Simulation summary

When Fe2Si (phase not stated) is measured, the density is 7 g/cm³. Calculations on Fe2Si (P-3m1) with r2SCAN+rVV10 yield a theoretical density of 7.38 g/cm^3, an energy relative to competing phases of 20 meV per atom, a cohesive energy of 5.12 eV per atom and a DOS at E_F of 0.26 per eV per atom. With DFT-LDA, we obtain for Th2CN (R-3m) a theoretical density of 11.54 g/cm^3, an energy relative to competing phases of 15 meV per atom and a DOS at E_F of 0.39 per eV per atom. Calculations on LiSnAs (P6₃mc, no. 186) with r2SCAN+rVV10 yield a theoretical density of 4.33 g/cm^3, an energy relative to competing phases of 53 meV per atom and a cohesive energy of 3.09 eV per atom. In experiments on CuZn2(AsO4)2 (P-1), the density is 5.23 g/cm³ (stranskiite). With r2SCAN+U, we obtain for CuZn2(AsO4)2 (P-1) a theoretical density of 5.03 g/cm^3 and an energy relative to competing phases of -16 meV per atom. With r2SCAN+rVV10, we obtain for Ag₂CdSiTe₃Se (Cm, no. 8) a theoretical density of 5.77 g/cm^3, an energy relative to competing phases of 41 meV per atom and a cohesive energy of 3.07 eV per atom. Calculations on Ti₄TaC₄ (I4/m, no. 87) with DFT (r2SCAN) yield a theoretical density of 6.78 g/cm^3, an energy relative to competing phases of 55 meV per atom, a cohesive energy of 7.23 eV per atom and a DOS at E_F of 0.43 per eV per atom. Calculations on AgCd₂AlTe₄ (I4̄, no. 82) with r2SCAN+rVV10 yield a theoretical density of 5.58 g/cm^3, an energy relative to competing phases of 5 meV per atom and a cohesive energy of 2.90 eV per atom. Calculations on Zn₄V₂O₉ (P2₁, no. 4) with DFT (r2SCAN) yield a theoretical density of 4.67 g/cm^3, an energy relative to competing phases of 8 meV per atom and a cohesive energy of 4.79 eV per atom.